{"formula": "gaseous YF2⁺", "case": "singlet, cation of: yttrium difluoride", "xc": "ωB97X-D3(BJ)", "Y(center)–F(ligand) distance [Å]": 1.916, "angle subtended at Y by two F atoms [degrees]": 114}
{"formula": "gaseous YFCl2", "xc": "PBE0-D3(BJ)", "Y-F bond distance, center to ligand [Å]": 1.962, "Y-Cl bond distance, center to ligand [Å]": 2.448, "intrinsic atomic orbital charge on the central Y [e]": 1.47, "Bader partial charge on the Y centre [e]": 2.23}